DFT results

Task: estimate the B3LYP-D4/C-PCM with 12 explicit outer waters result for [MoO2(C2H4NO2)(OH)(H2O)] (solvent: water) (octahedral, singlet, ligand bound by 1 O on N and 1 carbonyl O, protonated at amide N; ligand, in any protonation state: acetohydroxamate).
Answer: mean bond length from Mo to the ligand's O on N 2.026 Å, mean bond length from Mo to the ligand's carbonyl O 2.242 Å, mean Mo–oxo bond distance 1.726 Å, average Mo–OH bond length 1.857 Å, ⟨r(Mo–OH2)⟩ 2.318 Å and count of donated hydrogen bonds to outer-sphere water 4